Calculated properties

| Crystal | Case | Functional | Result |
|---|---|---|---|
| second intermediate in the aqueous cleavage of the Si-O bond of Si-OH at a corner of the cube Si8O12, whose other corners bear H (a cluster model of SiO2) by H3PO4 | 3 further explicit waters, etchant at 1 mol/L, associative path; at this point: adduct | ωB97M-V/SMD//B3LYP-D4 | Si-O Wiberg bond order (bond to the leaving group) 0.37; intrinsic atomic orbital charge on the central Si 1.89 e; intrinsic atomic orbital charge on the leaving O -0.70 e |
| 2nd intermediate of H3O⁺-mediated acid hydrolysis of the Si–O bond of Si(OSiH3)F2–OSiH3 (cluster model, SiO2) in aqueous solution | 1 further explicit water, etchant at 1 mol/L, associative path; at this point: adduct | ωB97M-V/SMD//B3LYP-D4 | Si-O Wiberg bond order (bond to the leaving group) 0.41; intrinsic atomic orbital charge on the central Si 2.03 e; intrinsic atomic orbital charge on the leaving O -0.80 e |
| second intermediate in the aqueous cleavage of the Si-O bond of SiF3-OGa(OH)2(H2O) (a cluster model of a silicate of Ga) by OH⁻ | 3 further explicit waters, etchant at 1 mol/L, associative path; at this point: adduct | ωB97M-V/SMD//B3LYP-D4 | Si-O Wiberg bond order (bond to the leaving group) 0.77; intrinsic atomic orbital charge on the central Si 1.97 e; intrinsic atomic orbital charge on the leaving O -1.02 e |
| the fifth transition state in the aqueous cleavage of the Si-O bond of Si(OH)3-OGa(OH)2(H2O) (a cluster model of a silicate of Ga) by HF with H3O⁺ | 3 further explicit waters, etchant at 1 mol/L, its parts already together, associative path; at this point: Si-O breaks | ωB97M-V/SMD//B3LYP-D4 | Si-O Wiberg bond order (bond to the leaving group) 0.08 |
| TS1 structure for attack of HF on SiF3-OSiH3 (a molecular model of SiO2) leading to Si–O cleavage in water | no further explicit waters, etchant at 1 mol/L, associative path; at this point: Si-F forms and H transfer | ωB97M-V/SMD//B3LYP-D4 | Si-O Wiberg bond order (bond to the leaving group) 0.60; intrinsic atomic orbital charge on the central Si 2.11 e; intrinsic atomic orbital charge on the leaving O -0.91 e; Si-F Wiberg bond order (forming bond) 0.30 |
| first transition state in the aqueous cleavage of the Si-O bond of Si(OH)3-OGe(OH)3 (a cluster model of SiGe's oxide) by HO2⁻ (keeping its O-O bond) | 3 further explicit waters, etchant at 1 mol/L, associative path; at this point: Si-O forms | ωB97M-V/SMD//B3LYP-D4 | Si-O Wiberg bond order (bond to the leaving group) 0.71; intrinsic atomic orbital charge on the central Si 1.89 e; intrinsic atomic orbital charge on the leaving O -0.98 e; Si-O Wiberg bond order (forming bond) 0.21 |
| second transition state in the aqueous cleavage of the Si-O bond of Si(OH)3-OC(O)CH3 (a cluster model of deposited SiO2) by OH⁻ | 3 further explicit waters, etchant at 1 mol/L, associative path; at this point: Si-O breaks | ωB97M-V/SMD//B3LYP-D4 | Si-O Wiberg bond order (bond to the leaving group) 0.26; intrinsic atomic orbital charge on the central Si 1.88 e; intrinsic atomic orbital charge on the leaving O -0.67 e |
| fourth transition state in the aqueous cleavage of the Si-O bond of Si(OH)3-OAs(OH)2 (a cluster model of arsenic-doped oxide) by HF with HCl | 3 further explicit waters, etchant at 1 mol/L, its parts already together, associative path; at this point: Si-O breaks | ωB97M-V/SMD//B3LYP-D4 | Si-O Wiberg bond order (bond to the leaving group) 0.18; intrinsic atomic orbital charge on the central Si 1.97 e; intrinsic atomic orbital charge on the leaving O -0.80 e |
| fourth intermediate in the aqueous cleavage of the Si-O bond of SiF3-OSi(OH)3 (a cluster model of SiO2) by acid hydrolysis with H3O⁺ | 2 further explicit waters, etchant at 1 mol/L, associative path; at this point: adduct | ωB97M-V/SMD//B3LYP-D4 | Si-O Wiberg bond order (bond to the leaving group) 0.27; intrinsic atomic orbital charge on the central Si 2.00 e; intrinsic atomic orbital charge on the leaving O -0.83 e |
| first transition state in the aqueous cleavage of the Si-O bond of SiF3-OTi(OH)3 (a cluster model of a silicate of Ti) by H3PO4 | 3 further explicit waters, etchant at 1 mol/L, associative path; at this point: Si-O forms | ωB97M-V/SMD//B3LYP-D4 | Si-O Wiberg bond order (bond to the leaving group) 0.80; intrinsic atomic orbital charge on the central Si 2.04 e; intrinsic atomic orbital charge on the leaving O -0.90 e; Si-O Wiberg bond order (forming bond) 0.24 |
| fifth transition state in the aqueous cleavage of the Si-O bond of SiF3-OAl(OH)3⁻ (a cluster model of a silicate of Al) by HF with H3O⁺ | 3 further explicit waters, etchant at 1 mol/L, its parts already together, associative path; at this point: Si-O breaks | ωB97M-V/SMD//B3LYP-D4 | Si-O Wiberg bond order (bond to the leaving group) 0.06; intrinsic atomic orbital charge on the central Si 2.04 e; intrinsic atomic orbital charge on the leaving O -0.92 e |
| fourth first-order saddle point for rupture of the Si-O bond of the SiF3-OSiH3 cluster (a model of SiO2) by HF in aqueous solution | 6 further explicit waters, etchant at 1 mol/L, associative path; at this point: Si-O breaks and H transfer | ωB97M-V/SMD//B3LYP-D4 | Si-O Wiberg bond order (bond to the leaving group) 0.06; intrinsic atomic orbital charge on the central Si 2.03 e; intrinsic atomic orbital charge on the leaving O -0.91 e |
| second transition state in Si-O bond breaking of Si(OSiH3)(OH)2-OSiH3 (a SiO2 cluster) by H3O⁺-driven acid hydrolysis in water | no further explicit waters, etchant at 1 mol/L, associative path; at this point: Si-O breaks | ωB97M-V/SMD//B3LYP-D4 | Si-O Wiberg bond order (bond to the leaving group) 0.17; intrinsic atomic orbital charge on the central Si 1.95 e; intrinsic atomic orbital charge on the leaving O -0.85 e |
| second transition state in the aqueous cleavage of the Si-O bond of Si(OSiH3)2(OH)-OSiH3 (a cluster model of SiO2) by HF with HCl | 3 further explicit waters, etchant at 1 mol/L, its parts already together, associative path; at this point: H transfer | ωB97M-V/SMD//B3LYP-D4 | Si-O Wiberg bond order (bond to the leaving group) 0.53 |
| third intermediate in the aqueous cleavage of the Si-O bond of Si(OSiH3)2(OH)-OH (a cluster model of SiO2) by HF2⁻ with NH4⁺ | 3 further explicit waters, etchant at 1 mol/L, its parts already together, associative path; at this point: adduct | ωB97M-V/SMD//B3LYP-D4 | Si-O Wiberg bond order (bond to the leaving group) 0.41; intrinsic atomic orbital charge on the central Si 1.90 e; intrinsic atomic orbital charge on the leaving O -0.72 e; Si-F Wiberg bond order (new bond) 0.49 |